First-principles data

Compound & System & Method & Remark & O K-edge XAS onset shift vs. the same atom in the defect-free structure [eV] & E$_{centroid}$(with defect) − E$_{centroid}$(without defect) for the same atom's O K-edge absorption [eV] \\
\hline
a-In–Ga–Zn–O with cation ratio In:Ga:Zn = 2:3:1 & O atom (neighbours Ga at 1.93 Å (which has 4 O), In at 2.22 Å (6 O), Zn at 2.22 Å (4 O), In at 2.34 Å (6 O); 3.91 Å from the defect) at an O vacancy (charge +2; the missing O was bonded to 1 In and 2 Ga; nearest metals In at 1.9 Å, Ga at 2.5 Å, Ga at 2.6 Å, Ga at 3.0 Å and Ga at 3.3 Å) & LAK with a full core hole on r2SCAN geometries & such values missed their lab check; a learned potential made the glass & 0.95 & -0.39 \\